{"compound": "cesium rubidium titanium fluoride CsRbTiF₆", "space_group": "P312", "method": "r2SCAN shifted to the HSE06 gap", "E_onset (direct absorption, α = 1/μm) [eV]": 7.28, "calculated excess of the optical onset over the energy gap [eV]": 0.05, "E_onset (direct absorption, α = 10/μm) [eV]": 7.63, "direct optical absorption coefficient α at λ = 589 nm [per μm]": 0.00, "η_max of an ideal 0.5 μm thick solar cell (direct transitions only) [%]": 0.0}
{"compound": "C14H26Mo2N3NaO17", "space_group": "P1", "method": "r2SCAN+U+rVV10 shifted to the HSE06 gap", "E_onset (direct absorption, α = 1/μm) [eV]": 3.69, "calculated excess of the optical onset over the energy gap [eV]": 0.01, "E_onset (direct absorption, α = 10/μm) [eV]": 3.69, "direct optical absorption coefficient α at λ = 589 nm [per μm]": 0.00, "η_max of an ideal 0.5 μm thick solar cell (direct transitions only) [%]": 0.6}
{"compound": "C12H16N2O4Se", "space_group": "C2", "method": "r2SCAN+rVV10 shifted to the HSE06 gap", "E_onset (direct absorption, α = 1/μm) [eV]": 5.33, "calculated excess of the optical onset over the energy gap [eV]": 0.18, "E_onset (direct absorption, α = 10/μm) [eV]": 5.55, "direct optical absorption coefficient α at λ = 589 nm [per μm]": 0.00, "η_max of an ideal 0.5 μm thick solar cell (direct transitions only) [%]": 0.0}
{"compound": "radium lanthanum fluoride RaLa₂F₈", "space_group": "C2/m", "method": "r2SCAN shifted to the HSE06 gap", "E_onset (direct absorption, α = 1/μm) [eV]": 9.08, "calculated excess of the optical onset over the energy gap [eV]": 0.05, "E_onset (direct absorption, α = 10/μm) [eV]": 9.29, "direct optical absorption coefficient α at λ = 589 nm [per μm]": 0.00, "η_max of an ideal 0.5 μm thick solar cell (direct transitions only) [%]": 0.0}
{"compound": "LiBC₂O₄F₂·2H₂O", "space_group": "P2₁/c", "method": "r2SCAN+rVV10 shifted to the HSE06 gap", "E_onset (direct absorption, α = 1/μm) [eV]": 5.38, "calculated excess of the optical onset over the energy gap [eV]": 0.24, "E_onset (direct absorption, α = 10/μm) [eV]": 6.75, "direct optical absorption coefficient α at λ = 589 nm [per μm]": 0.00, "η_max of an ideal 0.5 μm thick solar cell (direct transitions only) [%]": 0.0}
{"compound": "BaZr(AsO4)2", "space_group": "P-3", "method": "r2SCAN shifted to the HSE06 gap", "E_onset (direct absorption, α = 1/μm) [eV]": 6.20, "calculated excess of the optical onset over the energy gap [eV]": 0.13, "E_onset (direct absorption, α = 10/μm) [eV]": 6.58, "direct optical absorption coefficient α at λ = 589 nm [per μm]": 0.00, "η_max of an ideal 0.5 μm thick solar cell (direct transitions only) [%]": 0.0}
{"compound": "Gd₂O₂IBr", "space_group": "P4mm", "method": "r2SCAN+rVV10 shifted to the HSE06 gap", "E_onset (direct absorption, α = 1/μm) [eV]": 4.81, "calculated excess of the optical onset over the energy gap [eV]": 0.28, "E_onset (direct absorption, α = 10/μm) [eV]": 5.52, "direct optical absorption coefficient α at λ = 589 nm [per μm]": 0.00, "η_max of an ideal 0.5 μm thick solar cell (direct transitions only) [%]": 0.0}
{"compound": "BaH₂Cl₄", "space_group": "Fddd", "method": "r2SCAN+rVV10 shifted to the HSE06 gap", "E_onset (direct absorption, α = 1/μm) [eV]": 6.99, "calculated excess of the optical onset over the energy gap [eV]": 0.06, "E_onset (direct absorption, α = 10/μm) [eV]": 7.21, "direct optical absorption coefficient α at λ = 589 nm [per μm]": 0.00, "η_max of an ideal 0.5 μm thick solar cell (direct transitions only) [%]": 0.0}
{"compound": "beryllium gallium vanadium oxide BeGaVO₄", "space_group": "Cmcm", "method": "r2SCAN+U shifted to the HSE06 gap", "E_onset (direct absorption, α = 1/μm) [eV]": 3.57, "calculated excess of the optical onset over the energy gap [eV]": 0.20, "E_onset (direct absorption, α = 10/μm) [eV]": 4.95, "direct optical absorption coefficient α at λ = 589 nm [per μm]": 0.00, "η_max of an ideal 0.5 μm thick solar cell (direct transitions only) [%]": 0.9}
{"compound": "potassium strontium promethium bromide KSrPmBr₆", "space_group": "P3̄1c", "method": "r2SCAN+rVV10 shifted to the HSE06 gap", "remark": "4f levels left out", "E_onset (direct absorption, α = 1/μm) [eV]": 5.58, "calculated excess of the optical onset over the energy gap [eV]": 0.13, "E_onset (direct absorption, α = 10/μm) [eV]": 5.64, "direct optical absorption coefficient α at λ = 589 nm [per μm]": 0.00, "η_max of an ideal 0.5 μm thick solar cell (direct transitions only) [%]": 0.0}
{"compound": "VP₄O₁₂", "space_group": "P2₁", "method": "r2SCAN+U shifted to the HSE06 gap", "E_onset (direct absorption, α = 1/μm) [eV]": 3.78, "calculated excess of the optical onset over the energy gap [eV]": 0.70, "E_onset (direct absorption, α = 10/μm) [eV]": 3.86, "direct optical absorption coefficient α at λ = 589 nm [per μm]": 0.00, "η_max of an ideal 0.5 μm thick solar cell (direct transitions only) [%]": 0.9}
{"compound": "rubidium nickel oxide Rb₃NiO₃", "space_group": "Cmcm", "method": "r2SCAN+U shifted to the HSE06 gap", "E_onset (direct absorption, α = 1/μm) [eV]": 2.84, "calculated excess of the optical onset over the energy gap [eV]": 0.03, "E_onset (direct absorption, α = 10/μm) [eV]": 2.84, "direct optical absorption coefficient α at λ = 589 nm [per μm]": 0.00, "η_max of an ideal 0.5 μm thick solar cell (direct transitions only) [%]": 4.9}
{"compound": "KScO2", "space_group": "R-3m", "method": "r2SCAN shifted to the HSE06 gap", "E_onset (direct absorption, α = 1/μm) [eV]": 5.89, "calculated excess of the optical onset over the energy gap [eV]": 0.53, "E_onset (direct absorption, α = 10/μm) [eV]": 6.07, "direct optical absorption coefficient α at λ = 589 nm [per μm]": 0.00, "η_max of an ideal 0.5 μm thick solar cell (direct transitions only) [%]": 0.0}
{"compound": "EuI2", "space_group": "Pbca", "method": "r2SCAN+rVV10 shifted to the HSE06 gap", "E_onset (direct absorption, α = 1/μm) [eV]": 3.56, "calculated excess of the optical onset over the energy gap [eV]": 0.06, "E_onset (direct absorption, α = 10/μm) [eV]": 3.78, "direct optical absorption coefficient α at λ = 589 nm [per μm]": 0.00, "η_max of an ideal 0.5 μm thick solar cell (direct transitions only) [%]": 1.0}
{"compound": "sodium lead neptunium fluoride Na₂PbNpF₈", "space_group": "Pmmm", "method": "r2SCAN shifted to the HSE06 gap", "E_onset (direct absorption, α = 1/μm) [eV]": 3.45, "calculated excess of the optical onset over the energy gap [eV]": 0.20, "E_onset (direct absorption, α = 10/μm) [eV]": 7.20, "direct optical absorption coefficient α at λ = 589 nm [per μm]": 0.00, "η_max of an ideal 0.5 μm thick solar cell (direct transitions only) [%]": 1.0}
{"compound": "C12H12CoN4O4", "space_group": "C2/c", "method": "r2SCAN+rVV10 shifted to the HSE06 gap", "E_onset (direct absorption, α = 1/μm) [eV]": 3.58, "calculated excess of the optical onset over the energy gap [eV]": 0.04, "E_onset (direct absorption, α = 10/μm) [eV]": 4.81, "direct optical absorption coefficient α at λ = 589 nm [per μm]": 0.00, "η_max of an ideal 0.5 μm thick solar cell (direct transitions only) [%]": 0.2}
{"compound": "C₇H₇Cl₅Ru", "space_group": "P1̄", "method": "r2SCAN+rVV10 shifted to the HSE06 gap", "E_onset (direct absorption, α = 1/μm) [eV]": 3.74, "calculated excess of the optical onset over the energy gap [eV]": 0.17, "E_onset (direct absorption, α = 10/μm) [eV]": 3.80, "direct optical absorption coefficient α at λ = 589 nm [per μm]": 0.00, "η_max of an ideal 0.5 μm thick solar cell (direct transitions only) [%]": 0.6}
{"compound": "indium chromium fluoride InCrF₆", "space_group": "R3̄", "method": "r2SCAN+U shifted to the HSE06 gap", "E_onset (direct absorption, α = 1/μm) [eV]": 5.47, "calculated excess of the optical onset over the energy gap [eV]": 0.29, "E_onset (direct absorption, α = 10/μm) [eV]": 7.93, "direct optical absorption coefficient α at λ = 589 nm [per μm]": 0.00, "η_max of an ideal 0.5 μm thick solar cell (direct transitions only) [%]": 0.0}
{"compound": "Na2TlBiCl6", "space_group": "R3", "method": "r2SCAN+rVV10 shifted to the HSE06 gap", "E_onset (direct absorption, α = 1/μm) [eV]": 4.69, "calculated excess of the optical onset over the energy gap [eV]": 0.13, "E_onset (direct absorption, α = 10/μm) [eV]": 4.73, "direct optical absorption coefficient α at λ = 589 nm [per μm]": 0.00, "η_max of an ideal 0.5 μm thick solar cell (direct transitions only) [%]": 0.0}
{"compound": "cryolite-type sodium aluminum hexahydride", "method": "r2SCAN shifted to the HSE06 gap", "E_onset (direct absorption, α = 1/μm) [eV]": 5.07, "calculated excess of the optical onset over the energy gap [eV]": 1.06, "E_onset (direct absorption, α = 10/μm) [eV]": 5.66, "direct optical absorption coefficient α at λ = 589 nm [per μm]": 0.00, "η_max of an ideal 0.5 μm thick solar cell (direct transitions only) [%]": 0.0}
{"compound": "sodium copper fluoride Na₂CuF₅", "space_group": "Imm2", "method": "r2SCAN shifted to the HSE06 gap", "E_onset (direct absorption, α = 1/μm) [eV]": 3.55, "calculated excess of the optical onset over the energy gap [eV]": 0.02, "E_onset (direct absorption, α = 10/μm) [eV]": 4.32, "direct optical absorption coefficient α at λ = 589 nm [per μm]": 0.00, "η_max of an ideal 0.5 μm thick solar cell (direct transitions only) [%]": 0.8}
{"compound": "BaCu3O4", "space_group": "Cmmm", "method": "r2SCAN shifted to the HSE06 gap", "E_onset (direct absorption, α = 1/μm) [eV]": 3.29, "calculated excess of the optical onset over the energy gap [eV]": 0.60, "E_onset (direct absorption, α = 10/μm) [eV]": 3.29, "direct optical absorption coefficient α at λ = 589 nm [per μm]": 0.00, "η_max of an ideal 0.5 μm thick solar cell (direct transitions only) [%]": 1.8}
{"compound": "strontium vanadium oxide SrV₄O₉", "space_group": "P4/n", "method": "r2SCAN+U shifted to the HSE06 gap", "E_onset (direct absorption, α = 1/μm) [eV]": 4.27, "calculated excess of the optical onset over the energy gap [eV]": 0.27, "E_onset (direct absorption, α = 10/μm) [eV]": 5.71, "direct optical absorption coefficient α at λ = 589 nm [per μm]": 0.00, "η_max of an ideal 0.5 μm thick solar cell (direct transitions only) [%]": 0.0}
{"compound": "strontium lead bromide Sr₃PbBr₈", "space_group": "C222", "method": "r2SCAN shifted to the HSE06 gap+SOC", "E_onset (direct absorption, α = 1/μm) [eV]": 4.18, "calculated excess of the optical onset over the energy gap [eV]": 0.08, "E_onset (direct absorption, α = 10/μm) [eV]": 4.18, "direct optical absorption coefficient α at λ = 589 nm [per μm]": 0.00, "η_max of an ideal 0.5 μm thick solar cell (direct transitions only) [%]": 0.0}
{"compound": "MgCrP₂O₇", "space_group": "P1̄", "method": "r2SCAN+U shifted to the HSE06 gap", "E_onset (direct absorption, α = 1/μm) [eV]": 5.08, "calculated excess of the optical onset over the energy gap [eV]": 0.68, "E_onset (direct absorption, α = 10/μm) [eV]": 6.73, "direct optical absorption coefficient α at λ = 589 nm [per μm]": 0.00, "η_max of an ideal 0.5 μm thick solar cell (direct transitions only) [%]": 0.0}
{"compound": "lead yttrium silver fluoride PbYAgF₆", "space_group": "P3̄1c", "method": "r2SCAN shifted to the HSE06 gap+SOC", "E_onset (direct absorption, α = 1/μm) [eV]": 5.24, "calculated excess of the optical onset over the energy gap [eV]": 0.37, "E_onset (direct absorption, α = 10/μm) [eV]": 5.51, "direct optical absorption coefficient α at λ = 589 nm [per μm]": 0.00, "η_max of an ideal 0.5 μm thick solar cell (direct transitions only) [%]": 0.0}
{"compound": "Li2Al(CO3)(PO4)", "space_group": "P21/m", "method": "r2SCAN shifted to the HSE06 gap", "E_onset (direct absorption, α = 1/μm) [eV]": 7.80, "calculated excess of the optical onset over the energy gap [eV]": 0.06, "E_onset (direct absorption, α = 10/μm) [eV]": 8.71, "direct optical absorption coefficient α at λ = 589 nm [per μm]": 0.00, "η_max of an ideal 0.5 μm thick solar cell (direct transitions only) [%]": 0.0}
{"compound": "CoU2O6", "space_group": "P321", "method": "r2SCAN+U shifted to the HSE06 gap", "E_onset (direct absorption, α = 1/μm) [eV]": 3.81, "calculated excess of the optical onset over the energy gap [eV]": 0.23, "E_onset (direct absorption, α = 10/μm) [eV]": 4.26, "direct optical absorption coefficient α at λ = 589 nm [per μm]": 0.00, "η_max of an ideal 0.5 μm thick solar cell (direct transitions only) [%]": 0.4}
{"compound": "BaLa2F8", "space_group": "P4/mmm", "method": "r2SCAN shifted to the HSE06 gap", "E_onset (direct absorption, α = 1/μm) [eV]": 9.23, "calculated excess of the optical onset over the energy gap [eV]": 0.42, "E_onset (direct absorption, α = 10/μm) [eV]": 9.34, "direct optical absorption coefficient α at λ = 589 nm [per μm]": 0.00, "η_max of an ideal 0.5 μm thick solar cell (direct transitions only) [%]": 0.0}
{"compound": "gadolinium actinium oxide GdAcO₃", "space_group": "Pnma", "method": "r2SCAN shifted to the HSE06 gap", "E_onset (direct absorption, α = 1/μm) [eV]": 5.83, "calculated excess of the optical onset over the energy gap [eV]": 0.25, "E_onset (direct absorption, α = 10/μm) [eV]": 6.17, "direct optical absorption coefficient α at λ = 589 nm [per μm]": 0.00, "η_max of an ideal 0.5 μm thick solar cell (direct transitions only) [%]": 0.0}
{"compound": "barium calcium magnesium chloride BaCa₂MgCl₈", "space_group": "P2/m", "method": "r2SCAN+rVV10 shifted to the HSE06 gap", "E_onset (direct absorption, α = 1/μm) [eV]": 6.56, "calculated excess of the optical onset over the energy gap [eV]": 0.24, "E_onset (direct absorption, α = 10/μm) [eV]": 7.23, "direct optical absorption coefficient α at λ = 589 nm [per μm]": 0.00, "η_max of an ideal 0.5 μm thick solar cell (direct transitions only) [%]": 0.0}
{"compound": "TaOBr₂Cl", "space_group": "C2/m", "method": "r2SCAN+rVV10 shifted to the HSE06 gap", "E_onset (direct absorption, α = 1/μm) [eV]": 3.48, "calculated excess of the optical onset over the energy gap [eV]": 0.07, "E_onset (direct absorption, α = 10/μm) [eV]": 3.84, "direct optical absorption coefficient α at λ = 589 nm [per μm]": 0.00, "η_max of an ideal 0.5 μm thick solar cell (direct transitions only) [%]": 1.3}